First-principles data

B3LYP-D4/C-PCM run on second transition state in the aqueous cleavage of the Si-N bond of Si(OSiH3)2(OH)-NHSiH3 (a cluster model of silicon oxynitride) by H3PO4, 3 further explicit waters, etchant at 1 mol/L, associative path; at this point: Si-N breaks finished: silicon–nitrogen separation along the bond to the leaving group = 2.464 Å, imaginary frequency (absolute value) = 129 cm^-1
r²SCAN run on Ga-Zn-O in the amorphous phase (Ga:Zn at. ratio 2:1), O atom (bonded to 1 Ga and 2 Zn; 3.73 Å from the defect) at interstitial H (charge +1; as a hydroxyl; nearest metals Zn at 2.3 Å, Ga at 2.4 Å, Zn at 2.6 Å, Zn at 2.8 Å and Ga at 3.1 Å) (remark: not checked against measurements; a learned potential made the glass; without the cell's charged background, about 0.2 eV higher per unit of positive charge; with the core hole its sign may differ) finished: initial-state O 1s core-level binding energy shift relative to the O average in the defect-free film = -0.56 eV, defect-induced initial-state shift in the O 1s binding energy of the same atom = 0.18 eV
PBEsol ΔSCF on r²SCAN+rVV10 geometries run on amorphous Al2O3 with 7.2 F per nm², surface Al atom (bonded to F and 4 O, and to F of the adsorbate; 1.8 Å below the adsorbate-free surface's top heavy atom) beside intact adsorbed CHF3, coverage 0.90 per nm² (remark: its lab check passed, but had no case like this; one small patch, and a learned potential made the glass; the surface is metastable, as it has a lower form; its calibration, in a metal, may not carry over) finished: Al 2p3/2 binding energy (referenced to the vacuum level of the adsorbate-free surface, calibrated to one measured line) = 81.83 eV
r²SCAN+rVV10 run on amorphous Si2N2O with 1.7 NH2, 3.4 OH and 3.4 NH per nm², band of the symmetric Si-N stretch of NH bonded to two Si (one mode per cell), 1.2 nm² cell (remark: such values missed their lab check in r2SCAN+rVV10; one small patch, and a learned potential made the glass; less sure, as it couples to atoms that were held) finished: harmonic vibrational frequency = 803 cm^-1
HSE06 (partly with r²SCAN force constants) + T-matrix and Boltzmann transport run on bixbyite indium oxide, Hf_In, In position of site symmetry C2, defect charge +1, defect density 1E20/cm³, 300 K, BTE-RTA, electron-phonon scattering not included (remark: the same calculation in r2SCAN missed its lab check on dopants that give free carriers; the defect's scattering is probably a little low) finished: upper cutoff frequency for 50% of the cumulative phonon thermal conductivity = 1.5 THz, MFP at the 50% point of the phonon thermal conductivity accumulation function = 120 nm
r²SCAN molecular dynamics run on HF-modified H:Si(100)-(2×1) (3.4 added HF/nm², originally one H per dimer atom), recoil ejection of SiF3 from the surface, individual trajectory after a 4.776 eV surface-normal kick toward the vacuum on SiF3 as a whole, linked to the slab by 1 Si–Si bond, its Si located 1.08 Å below the uppermost atom, 1.18 nm² cell at 0 K finished: SiF3 restoring force (t = 16.3 fs) = 2.11 eV/Å, SiF3 restoring force (t = 34.3 fs) = 2.26 eV/Å, SiF3 restoring force (t = 55.3 fs) = 2.08 eV/Å, SiF3 restoring force (t = 85.3 fs) = 1.87 eV/Å, SiF3 restoring force (t = 134.8 fs) = 0.58 eV/Å
scalar-relativistic CCSD(T) run on an isolated pair of neutral C and O atoms, lowest electronic state found, relative to the separate atoms (remark: not checked against measurements) finished: interaction energy at a separation of 0.05 Å = 9977.6 eV, interaction energy at a separation of 0.07 Å = 6395.5 eV, interaction energy at a separation of 0.1 Å = 3845.6 eV, interaction energy at a separation of 0.125 Å = 2714.6 eV, interaction energy at a separation of 0.15 Å = 1994.9 eV, interaction energy at a separation of 0.2 Å = 1168.8 eV
PBE0-D3(BJ)//ωB97X-D3(BJ) run on gaseous ZnO, name: zinc monoxide (remark: not checked against measurements) finished: anion vertical detachment energy = 2.12 eV
LC-ωPBE-D3(BJ)/SMD//B3LYP-D4 run on the aqueous oxidation of the Si-Si bond of SiH2(OH)-SiH2SiH3 (a cluster model of silicon) by HO2⁻, 3 further explicit waters, etchant at 1 mol/L, multistep oxidation (remark: this method missed its lab check; the change with temperature is unreliable) finished: base-10 logarithm of the per-bond Eyring rate in s⁻¹ at 80 °C and an etchant concentration of 1 mol L⁻¹ = 5.5
RPBE//rev-vdW-DF2 run on adsorbed C atom on Mo(321) (remark: the same calculation in rev-vdW-DF2 missed its lab check) finished: formation energy referenced to gas-phase CH4 and H2 = 1.34 eV
LDA on rescaled PBEsol geometries run on RuAl in Pm-3m, step along [1-10] on the (110) surface, unreconstructed, one layer high, from the vicinal (4 4 -1) surface with terraces 11.9 Å wide, lowest-energy edge termination in PBEsol at midway chemical potentials, whose least coordinated atom is Al with 7 neighbours, with 0.5 more Al atoms per period than the crystal and its terraces would have (remark: such dipoles came out smaller than the few measured ones) finished: step dipole per period along the edge (positive values lower the work function) = 0.113 D
BEEF-vdW on rev-vdW-DF2 geometries run on clean tungsten (110) surface, ordered monolayer of the amine C18H39N (R-NH2 → RNH2*, R = octadecyl), coverage 3.54 molecules nm⁻², 1 per surface cell (remark: not checked against measurements) finished: reaction energy per molecule relative to the uncoated surface and gas-phase molecules (negative = favorable) = -1.98 eV, bare-substrate work function = 5.06 eV